compound, symmetry, case, method, remark, top zone-centre optical mode [cm-1]
tetragonal Ag8Mn, I4/mmm, -, r2SCAN, not the ground state; without LO-TO splitting, 165
orthorhombic BiSbIn2O6, Pmn21, uniaxial strain ∥ [001]: -1%, PBEsol, without LO-TO splitting, 552